DFT results

Within DFT (r2SCAN), BeSe (space group F4̄3m) (under (111)[11̄0] shear, all other stress components relaxed) (remark: not checked against measurements) is found to have an engineering shear strain at the peak stress of 36.8 %.
Within RPBE, RuSi (space group Pm3̄m) (under (001)[100] shear, all other stress components relaxed) (remark: not checked against measurements; in r2SCAN an instability sets in before the peak) is found to have an engineering shear strain at the peak stress of 31.5 %.
P (space group Cmce) (black phosphorus structure, a < c < b, shear on (010) along [101], other stresses relaxed) was studied in optB88-vdW (remark: not checked against measurements), where its engineering shear strain at the peak stress equals 14 %.
Rh (space group Fm3̄m) (under (110)[11̄0] shear, all other stress components relaxed) was studied in RPBE (remark: not checked against measurements; in r2SCAN an instability sets in before the peak), where its engineering shear strain at the peak stress equals 22.5 %.
CoSi (space group P2₁3) (B20 structure, shear on the (001) plane in the [110] direction, all other stress components relaxed to zero) was studied in RPBE (remark: not checked against measurements), where its engineering shear strain at the peak stress equals 24.5 %.
Within DFT-PBEsol, HfO₂ (space group Pca2₁) (polar orthorhombic structure with a > c > b, (001) plane sheared in the [010] direction, all other stresses relaxed to zero) (remark: not checked against measurements; the crystal gives way abruptly) is found to have an engineering shear strain at the peak stress of 10.9 %.
Ni (space group Fm-3m) (in shear on (111) along [-1-12], other stresses relaxed) was studied in DFT-PBEsol (remark: not checked against measurements; in PBEsol an instability sets in before the peak), where its engineering shear strain at the peak stress equals 24.5 %.